First-principles data

orthorhombic Nb3Co5 [Cmmm] / r2SCAN / net magnetic moment: 0.61 μB per atom
orthorhombic KCo2O4 [Pmmn] / r2SCAN+U / net magnetic moment: 0.00 μB per atom
La5Co2Ge [I4/mcm] / r2SCAN / net magnetic moment: 0.00 μB per atom
cubic Fr2NaYbAt6 [Fm-3m] / r2SCAN+rVV10 / net magnetic moment: 0.09 μB per atom